Computed values

| formula | space group | functional | result |
|---|---|---|---|
| RaHg4F12 | Im-3m | r2SCAN meta-GGA | free-carrier plasma energy without interband screening 2.67 eV; lowest plasmon frequency 1.91 eV; spectral width of the transmission window above the plasmon 2.78 eV; interband ε_2 averaged over 800–2500 nm 1.3 |
| orthorhombic SrZn | Cmcm | r2SCAN meta-GGA | number of 3d electrons per zinc atom in filled states 10; centre of gravity of the occupied Zn 3d states with respect to the Fermi energy -7.34 eV |